Calculated properties

When a surface Ta atom (bonded to 10 Ta, and to 2 Cl and Ta of the adsorbate; level with the adsorbate-free surface's top heavy atom) beside reacted TaCl5 (split into Cl3Ta (on Ta) and 2 × Cl (on Ta)) on adsorbate-free Ta (110) facet (coverage 0.81 per nm²) is calculated with r²SCAN ΔSCF on r²SCAN+rVV10 geometries (remark: its lab check passed, but had no case like this; other products may be lower), the Ta 4f7/2 core-level binding energy relative to E$_{F}$ (calibrated against one experimental peak) is 21.94 eV, the Ta 4f7/2 BE shift from the substrate signal is 0.38 eV, the initial-state Ta 4f7/2 chemical shift referenced to the substrate signal is 0.41 eV and the Ta 4f7/2 final-state shift vs. the substrate line is -0.03 eV.